r2SCAN+rVV10 run on hydroxylated TiO2 (anatase) (001), 4.7 terminal OH/nm^2, reaction O-Ti(OEt)3* + H2O → O-Ti(OH)(OEt)2* + EtOH (co-reactant's ligand exchange; following O-H* + Ti(OEt)4 → O-Ti(OEt)3* + EtOH; the grafted Ti is bonded to one O and one OH of the surface), lateral cell area of 1.28 nm² finished: d(H–O) at the TS (bond formed) = 1.16 Å, d(Ti–O) at the TS (bond formed) = 1.99 Å, R(O-H) in the transition-state geometry, bond broken = 1.25 Å, R(Ti-O) in the transition-state geometry, bond broken = 2.21 Å, minimum possible magnitude of the imaginary frequency at the saddle point = 750 cm⁻¹